| compound | space group | functional | result |
|---|---|---|---|
| ordered In0.5Al0.25Ga1.25O3 | P1 | GGA-PBE | avg. distance from Al to its 4 NNs 1.952 Å |
| ordered In0.5Al0.25Ga0.25P0.75As0.25 | Amm2 | r²SCAN | avg. distance from Al to its 4 NNs 2.412 Å |
| ordered Al0.75Ga0.25P0.75As0.25 | Cm | GGA-PBE | avg. distance from Al to its 4 NNs 2.410 Å |
| In4Ga6ScAlN12 | Cm | GGA-PBE | avg. distance from Al to its 4 NNs 1.944 Å; avg. distance from Sc to its 4 NNs 2.096 Å |
| In3AlGaP5 | Cm | GGA-PBE | avg. distance from Al to its 4 NNs 2.409 Å; avg. distance from Ga to its 4 NNs 2.419 Å |
| ordered Ga0.2Al0.2In0.6Sb | Cm | r²SCAN | avg. distance from Al to its 4 NNs 2.691 Å; avg. distance from In to its 4 NNs 2.827 Å |
| InAlHgSe4 | C2 | GGA-PBEsol | avg. distance from Al to its 4 NNs 2.410 Å |
| InAl3P4 | Cm | GGA-PBE | avg. distance from Al to its 4 NNs 2.400 Å |
| Al2InN3 | Cm | GGA-PBE | avg. distance from Al to its 4 NNs 1.926 Å |
| ordered MgAl0.5In0.5PO5 | P21 | GGA-PBEsol | avg. distance from Al to its 4 NNs 1.761 Å; avg. distance from In to its 4 NNs 2.022 Å |
| GaAlInP2As | Cm | r²SCAN | avg. distance from Al to its 4 NNs 2.419 Å; avg. distance from In to its 4 NNs 2.552 Å |
| Al2In4PAs5 | Cm | GGA-PBEsol | avg. distance from Al to its 4 NNs 2.467 Å |